Calculations on interstitial O near the interface of amorphous SiO2 on amorphous InGaZnO4 (1.2 Å into the amorphous InGaZnO4 from interface 1, bonded to 1 In + 1 O at charge +2, bonded to 2 Ga + 1 In at charge -2) with HSE06 (remark: one site in one model; a metastable level; the glass itself may hold the carrier; the defect moves or rebonds away from this site; this method missed its lab check; includes rebonding) yield a mass-weighted displacement ΔQ between the charge states (0/-1) of 20.9 amu^½ Å.